We ran HSE06 on C-doped Janus 2H-MoSSe monolayer, C on the S sublattice, free-standing (remark: such sites, shapes and spins missed their lab check) and found that its N_↑ − N_↓ (q = -1) is 1 μ_B, its separation between the C atom and its closest neighbour, Mo, for q = -1 is 2.03 angstrom and its net Bader charge of C in the -1 charge state is -0.95 e.

When one O2 molecule on free-standing monolayer 1H-WS2 with two S vacancies, one in each face and as close as they can be (at the bottom of the physisorption potential well) is calculated with RPBE-D3(0) on r2SCAN+rVV10 geometries (remark: the molecule can also react with the sheet), the total magnetization is 2 μ_B.

We ran HSE06 on interstitial-type H defect near the boundary of non-crystalline Al2O3 on non-crystalline In3GaZn2O8 (on the a-Al2O3 side, 2.3 Å from interface 1, bonds: 1 O at charge +1, 1 Ga and 1 In at charge -1) (remark: one site in one model; its depth differs with its charge) and found that its net spin moment, q = -1 is 0.00 μ_B, its shortest bond length of the H atom, to In, charge state -1 is 1.694 angstrom and its IAO-based partial atomic charge on H at total charge -1 is -0.16 e.

We ran HSE06 on N interstitial within a freestanding 1T-SnSe2 monolayer (remark: the same atoms are lower as another defect; such sites, shapes and spins missed their lab check) and found that its N_↑ − N_↓ (q = +2) is 1 μ_B, its separation between the N atom and its closest neighbour, Se, for q = +2 is 1.81 angstrom, its net Bader charge of N in the +2 charge state is -1.18 e, its N_↑ − N_↓ (q = +1) is 0.0 μ_B, its separation between the N atom and its closest neighbour, Se, for q = +1 is 1.86 angstrom and its net Bader charge of N in the +1 charge state is -1.22 e.

When a Zn vacancy with added 2 H near the interface of amorphous HfO2 on amorphous InGaZn4O7 (2.2 Å into the amorphous InGaZn4O7 from interface 1) is calculated with HSE06 (remark: one site in one model; the passivant doesn't stay bonded at the defect; the defect moves or rebonds away from this site), the net spin moment, q = +3 is 1 μ_B and the max. Hirshfeld spin per atom (O, q = +3) is 0.50 μ_B.

When the H interstitial near the amorphous HfO2/monolayer MoS2 interface (depth of 5.9 Å in amorphous HfO2 from interface 2, 1 O neighbor(s) in charge state +1, 2 Hf neighbor(s) in charge state -1) is calculated with HSE06+D3(BJ) (remark: one site in one model), the net spin moment, q = +1 is 0.00 μ_B, the shortest bond length of the H atom, to O, charge state +1 is 0.980 angstrom and the IAO-based partial atomic charge on H at total charge +1 is 0.38 e.

When interstitial-type O defect near the boundary of non-crystalline Al2O3 on non-crystalline InGaZn4O7 (7.0 Å into the amorphous InGaZn4O7 from interface 2, bonded to 1 In + 3 Zn at charge +2, bonded to 1 Ga + 2 In + 1 Zn at charge -2) is calculated with HSE06 (remark: one site in one model; the defect moves or rebonds away from this site), the net spin moment, q = +1 is 1 μ_B, the shortest bond length of the O atom, to Zn, charge state +1 is 1.943 angstrom, the IAO-based partial atomic charge on O at total charge +1 is -1.24 e and the max. Hirshfeld spin per atom (O, q = +1) is 0.45 μ_B.

We ran HSE06 on a trivalent silicon center (three Si-Si back bonds) plus added chlorine near the (001) Si/Al2O3 boundary (0.9 Å beneath the top (001) surface of Si in contact with Al2O3, interface 1) (remark: one site in one model) and found that its net spin moment, q = -1 is 1 μ_B, its shortest bond length of the Cl atom, to Si, charge state -1 is 2.139 angstrom, its IAO-based partial atomic charge on Cl at total charge -1 is -0.26 e and its max. Hirshfeld spin per atom (Si, q = -1) is 0.12 μ_B.

When Mn_Hf in free-standing monolayer 1T-HfSe2 is calculated with HSE06 (remark: such sites, shapes and spins missed their lab check), the N_↑ − N_↓ (q = 0) is 3 μ_B, the separation between the Mn atom and its closest neighbour, Se, for q = 0 is 2.56 angstrom, the net Bader charge of Mn in the 0 charge state is 1.19 e, the N_↑ − N_↓ (q = -1) is 4 μ_B, the separation between the Mn atom and its closest neighbour, Se, for q = -1 is 2.57 angstrom and the net Bader charge of Mn in the -1 charge state is 1.21 e.

We ran HSE06 on O-vacancy defect near the interface of an amorphous SiO2 film on amorphous InGaZnO4 (model #2) (3.2 Å deep in the a-InGaZnO4 layer measured from interface 1, bonded to 2 Ga and 1 Zn) (remark: one site in one model) and found that its net spin moment, q = +1 is 1 μ_B, its minimum cross-vacancy Ga-Zn distance, q = +1 is 2.99 angstrom and its max. Hirshfeld spin per atom (Ga, q = +1) is 0.41 μ_B.

We ran HSE06 on a Si vacancy near the interface of SiO2 on 4H-SiC(11-20) (distance to interface 2: 5.3 Å, within 4H-SiC, site coordination: 4 C) (remark: one site in one model) and found that its net spin moment, q = -2 is 2 μ_B, its minimum carbon–carbon separation across the vacancy in the -2 charge state is 3.29 angstrom and its max. Hirshfeld spin per atom (C, q = -2) is 0.54 μ_B.

When complex of Ta_Mo and a nearby H adatom in unsupported monolayer 2H-MoS2 is calculated with HSE06 (remark: the same atoms are lower as another defect; such sites, shapes and spins missed their lab check), the N_↑ − N_↓ (q = -1) is 1 μ_B, the separation between the Ta atom and its closest neighbour, S, for q = -1 is 2.43 angstrom, the net Bader charge of Ta in the -1 charge state is 1.87 e, the separation between the H atom and its closest neighbour, S, for q = -1 is 1.38 angstrom, the Δz of H above the outermost atomic plane (q = -1) is 1.09 angstrom and the net Bader charge of H in the -1 charge state is 0.02 e.

We ran HSE06 on an O vacancy with added 2 F near the interface of amorphous HfO2 on amorphous In3GaZn2O8 (6.4 Å into the amorphous In3GaZn2O8 from interface 1) (remark: one site in one model) and found that its net spin moment, q = 0 is 0.00 μ_B.

We ran HSE06 on interstitial H near the interface of Hf0.5Zr0.5O2/SiO2 on Si(001) (6.5 Å into the Si from interface 1, the upper (001) face of Si against SiO2, bonded to 2 Si at charge +1, bonded to 1 Si at charge -1) (remark: one site in one model; its depth differs with its charge) and found that its net spin moment, q = +1 is 0.00 μ_B, its shortest bond length of the H atom, to Si, charge state +1 is 1.595 angstrom and its IAO-based partial atomic charge on H at total charge +1 is -0.13 e.

We ran HSE06 on a single nitrogen vacancy near the interface of fully strained Al0.25Ga0.75N on (0001)-oriented GaN (6.1 Å inside Al0.25Ga0.75N, measured from interface 1 with the Ga-polar (0001) face of GaN, bonded to 1 Al and 3 Ga) (remark: one site in one model) and found that its net spin moment, q = -1 is 0.00 μ_B and its minimum gallium–gallium separation across the vacancy in the -1 charge state is 2.69 angstrom.

We ran HSE06 on W on Ga's site with added H near the interface of amorphous Al2O3 on amorphous InGaZnO4 (0.5 Å into the amorphous InGaZnO4 from interface 1) (remark: one site in one model; the passivant doesn't stay bonded at the defect) and found that its net spin moment, q = +3 is 1 μ_B and its max. Hirshfeld spin per atom (W, q = +3) is 0.77 μ_B.

When Si substituting for P in free-standing puckered monolayer black phosphorus is calculated with HSE06 (remark: such sites, shapes and spins missed their lab check), the N_↑ − N_↓ (q = +1) is 0.0 μ_B, the separation between the Si atom and its closest neighbour, P, for q = +1 is 2.25 angstrom, the net Bader charge of Si in the +1 charge state is 1.59 e, the N_↑ − N_↓ (q = 0) is 1 μ_B, the separation between the Si atom and its closest neighbour, P, for q = 0 is 2.25 angstrom and the net Bader charge of Si in the 0 charge state is 1.49 e.

We ran HSE06 on defect complex V_O + 2 H near the heterointerface of an amorphous HfO2 film on amorphous InGaZnO4 (5.7 Å into the a-HfO2 from interface 1) (remark: one site in one model) and found that its net spin moment, q = +2 is 0.00 μ_B.

We ran HSE06 on a Si dangling bond (backed by two Ge and one Si) with added F near the interface of HfO2/SiO2 on Si0.75Ge0.25(001) strained to Si (lower Si0.75Ge0.25 (001) face against SiO2, interface 4, 0.6 Å into Si0.75Ge0.25) (remark: one site in one model) and found that its net spin moment, q = 0 is 0.00 μ_B, its shortest bond length of the F atom, to Si, charge state 0 is 1.611 angstrom and its IAO-based partial atomic charge on F at total charge 0 is -0.53 e.

When one Cl atom on free-standing graphene with a six-atom hole (one ring) whose 6 rim atoms each carry one H (at the transition state for passing through) is calculated with HSE06-D3(BJ) on r2SCAN+rVV10 geometries (remark: the spin state depends on the k-mesh), the total magnetization is 1 μ_B.

We ran HSE06 on Co on W's site in free-standing monolayer 2H-WSe2 (remark: such sites, shapes and spins missed their lab check) and found that its N_↑ − N_↓ (q = +1) is 2 μ_B, its separation between the Co atom and its closest neighbour, Se, for q = +1 is 2.42 angstrom, its net Bader charge of Co in the +1 charge state is 0.62 e, its N_↑ − N_↓ (q = 0) is 3 μ_B, its separation between the Co atom and its closest neighbour, Se, for q = 0 is 2.40 angstrom and its net Bader charge of Co in the 0 charge state is 0.64 e.

We ran HSE06 on Cl on S's site in free-standing monolayer 1T-HfS2 (remark: such sites, shapes and spins missed their lab check) and found that its N_↑ − N_↓ (q = +1) is 0.0 μ_B, its separation between the Cl atom and its closest neighbour, Hf, for q = +1 is 2.71 angstrom and its net Bader charge of Cl in the +1 charge state is -0.72 e.

We ran HSE06 on an interstitial H atom near the interface of a SiO2 layer on Si(110) (interface 1, 2.2 Å deep in Si, 2 bonded Si neighbours when charged +1, 1 when charged -1) (remark: one site in one model) and found that its net spin moment, q = +1 is 0.00 μ_B, its shortest bond length of the H atom, to Si, charge state +1 is 1.598 angstrom and its IAO-based partial atomic charge on H at total charge +1 is -0.15 e.

We ran HSE06 on a Ge vacancy near the interface of coherently strained Si0.5Ge0.5 on a Si(001) substrate (2.1 Å into Si0.5Ge0.5 from interface no. 1, site having 2 Ge and 2 Si atoms as bonding partners) (remark: one site in one model) and found that its net spin moment, q = -1 is 1 μ_B, its minimum silicon–silicon separation across the vacancy in the -1 charge state is 2.73 angstrom and its max. Hirshfeld spin per atom (Ge, q = -1) is 0.20 μ_B.